Computed values

HSE06 on r2SCAN geometries run on amorphous InGaZnO4 of low density (5.24 g/cm³), Zn atom (with a share of the trapped electrons; neighbours O at 1.95 and 2.18 Å; H at 1.97 Å; nearest metal In at 2.61 Å; 1.47 Å from the defect) at an O vacancy holding one H (charge -1; as H on metal; the missing O was bonded to 1 In, 1 Ga and 1 Zn; nearest metals Zn at 1.5 Å, Ga at 1.9 Å, In at 2.2 Å, Zn at 2.7 Å and In at 3.1 Å) (remark: such values missed their lab check; a learned potential made the glass; metals trap two of the electrons, and in HSE06 such forms are almost never as stable as charge +1) finished: ⁶⁷Zn C_Q = -29.9 MHz, asymmetry η_Q of the quadrupole coupling tensor = 0.59
r2SCAN meta-GGA run on amorphous Ga-Zn oxide (Ga:Zn = 1:5), Zn atom (bonded to 4 O; 3.73 Å from the defect) at an O vacancy holding one H (charge -1; as H on metal; the missing O was bonded to 4 Zn; nearest metals Zn at 1.7 Å, Zn at 2.1 Å, Zn at 2.2 Å, Zn at 2.7 Å and Ga at 3.1 Å) (remark: such values missed their lab check; a learned potential made the glass; it may ionize in a larger cell; metals trap two of the electrons, and in HSE06 such forms are almost never as stable as charge +1) finished: ⁶⁷Zn C_Q = 32.4 MHz, asymmetry η_Q of the quadrupole coupling tensor = 0.13
HSE06 on r2SCAN geometries run on amorphous multicomponent oxide with In, Ga and Zn cations in a mole ratio of 2:1:3, Zn atom (bonded to 4 O; 3.06 Å from the defect) at interstitial H (charge -1; as a hydroxyl; nearest metals Zn at 2.4 Å, Zn at 2.5 Å, In at 2.6 Å, In at 2.6 Å and In at 2.7 Å) (remark: such values missed their lab check; a learned potential made the glass; metals trap two of the electrons, and in HSE06 such forms are almost never as stable as charge +1; includes a lasting rearrangement of the glass) finished: ⁶⁷Zn C_Q = 13.5 MHz
r2SCAN with semicore states run on amorphous multicomponent oxide with In, Ga and Zn cations in a mole ratio of 1:3:6, Zn atom (bonded to 4 O at 1.92 to 2.01 Å), defect-free, quenched sample 4 (remark: such values missed their lab check; a learned potential made the glass) finished: ⁶⁷Zn C_Q = -15.1 MHz
HSE06 on r2SCAN geometries run on amorphous In-Zn oxide (In:Zn = 1:5), Zn atom (bonded to 4 O at 1.93 to 2.01 Å), defect-free, quenched sample 2 (remark: such values missed their lab check; a learned potential made the glass; the sign means little, as η is near 1) finished: ⁶⁷Zn C_Q = -15.4 MHz
HSE06 on r2SCAN geometries run on amorphous In-Zn-O with In:Zn = 1:3, Zn atom (bonded to 4 O at 1.93 to 1.98 Å) (the lower in coupling of 2 such), defect-free, quenched sample 2 (remark: such values missed their lab check; a learned potential made the glass) finished: ⁶⁷Zn C_Q = -13.3 MHz
r2SCAN meta-GGA run on amorphous multicomponent oxide with In, Ga and Zn cations in a mole ratio of 3:1:2, Zn atom (bonded to 5 O; to 6 O without the defect; 2.53 Å from the defect) at an O vacancy holding one H (charge +1; as H on metal; the missing O was bonded to 1 In and 3 Zn; nearest metals Zn at 2.0 Å, In at 2.1 Å, Zn at 2.4 Å, Zn at 2.5 Å and Zn at 3.4 Å) (remark: such values missed their lab check; a learned potential made the glass) finished: ⁶⁷Zn C_Q = 26.9 MHz, asymmetry η_Q of the quadrupole coupling tensor = 0.30
LAK on r2SCAN geometries run on amorphous multicomponent oxide with In, Ga and Zn cations in a mole ratio of 1:1:2, Zn atom (bonded to 4 O; 2.96 Å from the defect) at an O vacancy holding two H (charge 0; as two H on metals; the missing O was bonded to 2 In and 2 Zn; nearest metals Zn at 2.1 Å, Zn at 2.2 Å, In at 2.2 Å, In at 2.5 Å and Zn at 3.5 Å) (remark: such values missed their lab check; a learned potential made the glass) finished: ⁶⁷Zn C_Q = 23.4 MHz
HSE06 on r2SCAN geometries run on amorphous In-Ga-Zn oxide (In:Ga:Zn = 2:1:1), Zn atom (bonded to 5 O at 2.00 to 2.21 Å), defect-free, quenched sample 6 (remark: such values missed their lab check; a learned potential made the glass; the sign means little, as η is near 1) finished: ⁶⁷Zn C_Q = -17.5 MHz
r2SCAN with semicore states run on amorphous multicomponent oxide with In, Ga and Zn cations in a mole ratio of 5:1:6, Zn atom (bonded to 5 O at 1.95 to 2.34 Å), defect-free, quenched sample 1 (remark: such values missed their lab check; a learned potential made the glass) finished: ⁶⁷Zn C_Q = -20.9 MHz
LAK on r2SCAN geometries run on amorphous multicomponent oxide with In, Ga and Zn cations in a mole ratio of 4:2:3, Zn atom (bonded to 4 O; 3.23 Å from the defect) at an O vacancy holding one H (charge +1; as H on metal; the missing O was bonded to 2 In and 2 Ga; nearest metals Ga at 1.8 Å, Ga at 2.1 Å, In at 2.5 Å, In at 2.5 Å and Zn at 3.2 Å) (remark: such values missed their lab check; a learned potential made the glass; the sign means little, as η is near 1) finished: ⁶⁷Zn C_Q = -32.1 MHz
LAK on r2SCAN geometries run on amorphous In-Ga-Zn oxide (In:Ga:Zn = 1:1:4), Zn atom (neighbours O at 1.88, 1.89 and 1.93 Å; nearest metal Ga at 2.77 Å; 2.05 Å from the defect) at an O vacancy (charge +2; the missing O was bonded to 1 In and 3 Zn; nearest metals Zn at 1.9 Å, Zn at 2.1 Å, In at 2.2 Å, Zn at 2.5 Å and Zn at 3.6 Å) (remark: such values missed their lab check; a learned potential made the glass) finished: ⁶⁷Zn C_Q = 52.6 MHz, asymmetry η_Q of the quadrupole coupling tensor = 0.18